formula & symmetry & functional & incompressibility [GPa] & lab value \\
\hline
La$_2$WN$_3$ & C2/m & r²SCAN & 166 & - \\
Au$_2$InAl & P2$_1$/m & r²SCAN & 97 & - \\
Bi$_2$MgHfO$_6$ & R3 & r²SCAN & 87 & - \\
ScFe$_6$Al$_6$ & Immm & r²SCAN & 128 & - \\
BaSr4O5 & R-3m & r²SCAN & 89 & - \\
tetraarsenic trisulfide (As$_4$S$_3$) & R-3m & r2SCAN+D4 & 34 & As4S3 (dimorphite, Pnma): bulk modulus = 17 GPa (static compression) \\
NaSn$_4$Se$_5$ & I4/m & r2SCAN+rVV10 & 51 & - \\
Er$_2$OsCd & P4/mmm & r2SCAN+rVV10 & 88 & - \\
CaInCrS$_4$ & Imma & r²SCAN & 69 & - \\
Li$_3$LaPt$_2$ & C2/m & r²SCAN & 55 & - \\
barite-type barium tetrafluoroberyllate & - & r²SCAN & 61 & - \\
thortveitite-type cadmium pyroarsenate & - & r²SCAN & 105 & - \\
Na2AgSb & Cmcm & r2SCAN+rVV10 & 28 & - \\
Ca$_8$La$_8$Mn$_7$Fe$_8$ZrO$_{48}$ & P1 & r2SCAN+U & 182 & - \\
MnPt$_2$Cu$_5$ & Pbam & r²SCAN & 180 & - \\
Hf3AuN & Pm-3m & r2SCAN+rVV10 & 192 & - \\
ScAgGa & P-6m2 & r²SCAN & 93 & - \\
β-diniobium nitride & - & r²SCAN & 271 & - \\
CsUVO$_6$ & P2$_1$/c & r2SCAN+rVV10 & 45 & - \\
K$_2$BaTa$_2$O$_7$ & I4/mmm & r²SCAN & 110 & - \\
Hf$_2$Zn$_3$Al$_3$ & P4mm & r²SCAN & 115 & - \\
PaSc$_3$ & P-6m2 & r²SCAN & 63 & - \\
Ru$_4$BeSi$_3$ & I4/mmm & r²SCAN & 273 & - \\
Cs$_2$PtC$_2$ & P-3m1 & r²SCAN & 37 & - \\
Ag2GeSeS2 & Cmc21 & GGA-PBEsol & 61 & - \\
CrB-type HfAl & Cmcm & GGA-PBEsol & 123 & - \\
BaTi2As2O & P4/mmm & DFT-LDA & 92 & - \\
MoRhP & Pnma & r²SCAN & 254 & - \\
CsLaTe$_2$ & R-3m & r2SCAN+rVV10 & 28 & - \\
La2SnSb & R-3m & r²SCAN & 50 & - \\
Ca$_2$GaTaO$_6$ & P2$_1$/m & r²SCAN & 179 & - \\
Y2IrGa3 & Cm & r2SCAN+rVV10 & 101 & - \\